Calculated properties

We ran r2SCAN on r2SCAN+rVV10 geometries on a C atom (bonded to 3 H and N; 5.1 Å above the adsorbate-free surface's top heavy atom; one of 4 alike) of intact adsorbed Sn(NMe2)4 on bare Mo(110) surface (adsorbate coverage of 0.89 per nm²) (remark: at best metastable, as a reacted form is lower; the hole is probably overscreened in this small cell; a charge-transfer final state, so the main line may lie higher) and found that its Bader charge on C in the core-hole state, including the charge of the hole is -0.75 e and its gain in QTAIM electron population of the adsorbate due to the core hole (exaggerates the charge transfer) is 0.63. When a C atom (bonded to 3 H and C; one of 2 alike) of intact adsorbed SiH3(NEt2) on clean (110)-oriented NiAl surface (adsorbate coverage of 1.08 per nm²) is calculated with r2SCAN on r2SCAN+rVV10 geometries, the atoms-in-molecules (AIM) charge on C in the ground state is 0.06 e and the full span of initial-state C 1s XPS shifts within the set of like atoms (highest − lowest) is 0.24 eV. When a C atom (in C4H8O; bonded to H, O and C, and to Si of the surface) of reacted butanal (inserted into a surface Si-Si bond) on (2×1)-reconstructed Si(100) surface with one Si–OH and one Si–H per dimer, all Si–OH on the same side of the row (adsorbate coverage of 0.85 per nm²) is calculated with r2SCAN on r2SCAN+rVV10 geometries (remark: other products may be lower), the atoms-in-molecules (AIM) charge on C in the ground state is -0.15 e, the Bader charge on C in the core-hole state, including the charge of the hole is -0.80 e and the gain in QTAIM electron population of the adsorbate due to the core hole (exaggerates the charge transfer) is 0.35. We ran r2SCAN on r2SCAN+rVV10 geometries on a C atom (in CO2; bonded to 2 O, and to Ge of the surface) of reacted CO2 (inserted into a surface Ge-Si bond) on dimerized (100) face of Si₀.₅Ge₀.₅, each dimer carrying OH on its silicon atom and H on its germanium atom, with the OH groups zigzagging from side to side along the row (adsorbate coverage of 0.82 per nm²) (remark: one random arrangement of the alloy; other products may be lower; less sure, as electrons probably drifted into a level that the hole pulls down) and found that its Bader charge on C in the core-hole state, including the charge of the hole is 0.40 e and its gain in QTAIM electron population of the adsorbate due to the core hole (exaggerates the charge transfer) is 0.76. When a C atom (in C8H20HfO4; bonded to 3 H and C; C-C 1.52 Å; one of 3 alike) of reacted Hf(OEt)4 (split into C6H15HfO3 (on O) and C2H5O (on Si)) on amorphous SiO2 with 4.1 OH per nm² (coverage 0.34 per nm²) is calculated with r2SCAN on r2SCAN+rVV10 geometries (remark: one small patch, and a learned potential made the glass; the surface is metastable, as it has a lower form; other products may be lower), the atoms-in-molecules (AIM) charge on C in the ground state is 0.10 e, the Bader charge on C in the core-hole state, including the charge of the hole is -1.12 e, the gain in QTAIM electron population of the adsorbate due to the core hole (exaggerates the charge transfer) is 0.04 and the full span of initial-state C 1s XPS shifts within the set of like atoms (highest − lowest) is 0.46 eV. We ran r2SCAN on r2SCAN+rVV10 geometries on a C atom (bonded to 3 H and N; one of 2 alike) of intact adsorbed SiMe3(NMe2) on bare MgO(100) (coverage 0.71 per nm²) and found that its atoms-in-molecules (AIM) charge on C in the ground state is 0.31 e, its Bader charge on C in the core-hole state, including the charge of the hole is -0.79 e and its gain in QTAIM electron population of the adsorbate due to the core hole (exaggerates the charge transfer) is 0.11. When a C atom (in CH3Zn; bonded to 3 H and Zn) of reacted ZnMe2 (split into CH3Zn (on Ir) and CH3 (on Ir)) on 0.25 ML O(fcc)/Ir(111)-(2×2) (adsorbate coverage of 0.98 per nm²) is calculated with r2SCAN on r2SCAN+rVV10 geometries (remark: other products may be lower), the atoms-in-molecules (AIM) charge on C in the ground state is -0.31 e, the Bader charge on C in the core-hole state, including the charge of the hole is -1.19 e and the gain in QTAIM electron population of the adsorbate due to the core hole (exaggerates the charge transfer) is 0.56. When a C atom (bonded to H, 2 C and Ru, and to Hf of the surface) of intact adsorbed RuCp2 on hydroxylated m-HfO₂(1̄11) slab with 2.3 singly coordinated and 2.3 bridge-bonded OH groups per nm² of surface (adsorbate coverage of 0.76 per nm²) is calculated with r2SCAN on r2SCAN+rVV10 geometries, the atoms-in-molecules (AIM) charge on C in the ground state is -0.28 e, the Bader charge on C in the core-hole state, including the charge of the hole is -1.28 e and the gain in QTAIM electron population of the adsorbate due to the core hole (exaggerates the charge transfer) is 0.09. We ran r2SCAN on r2SCAN+rVV10 geometries on a C atom (bonded to 3 H and C) of intact adsorbed EtCOOH on bare NiSi(010), in the setting Pnma, whose b is the shortest axis (coverage 0.89 per nm²) (remark: the thin slab distorts; the surface is metastable, as it has a lower form; at best metastable, as a reacted form is lower; a bond of the surface opens) and found that its atoms-in-molecules (AIM) charge on C in the ground state is 0.00 e, its Bader charge on C in the core-hole state, including the charge of the hole is -1.11 e and its gain in QTAIM electron population of the adsorbate due to the core hole (exaggerates the charge transfer) is 0.34. When a C atom (in C4H10AlO; bonded to 3 H and Al, and to Al of the surface) of reacted AlMe2(OiPr) (split into C4H10AlO (on Al and O) and CH3 (on Al)) on bare α-Al2O3(0001) (coverage 0.73 per nm²) is calculated with r2SCAN on r2SCAN+rVV10 geometries (remark: other products may be lower), the atoms-in-molecules (AIM) charge on C in the ground state is -0.81 e, the Bader charge on C in the core-hole state, including the charge of the hole is -1.40 e and the gain in QTAIM electron population of the adsorbate due to the core hole (exaggerates the charge transfer) is 0.15. We ran r2SCAN on r2SCAN+rVV10 geometries on a C atom (bonded to H, N and 2 C; one of 2 alike) of intact adsorbed SiH3(NiPr2) on Ru(0001)-(2×2) with 0.25 ML of O in hcp sites (adsorbate coverage of 0.99 per nm²) (remark: at best metastable, as a reacted form is lower; the hole is probably overscreened in this small cell) and found that its Bader charge on C in the core-hole state, including the charge of the hole is -0.71 e and its gain in QTAIM electron population of the adsorbate due to the core hole (exaggerates the charge transfer) is 0.34. When the (C(Si) + Vac(N)) complex in β-trisilicon tetranitride (charge +1, on the N site with 3 Si at 1.73 Å, atom: C with 3 N at 1.38 to 1.40 Å, part of the defect) is calculated with r2SCAN (remark: the vacancy's electrons may be shared out unevenly), the QTAIM atomic charge of C in the ground state is 1.55 e.